{"formula": "Pd4P(110)", "sg": "P-421c", "xc": "r2SCAN", "energy barrier for dissociative chemisorption of CH4(g) with the chosen functional [eV]": 0.70, "activation energy for CH4* dissociation (this run's DFT functional) [eV]": 0.94, "transition-state energy for CH4 dissociation with the trial's functional [eV]": 0.70, "adsorption energy of undissociated CH4 with the run's XC functional [eV]": -0.23, "energy of side-by-side CH4 dissociation products with the DFT functional chosen for the trial [eV]": 0.45}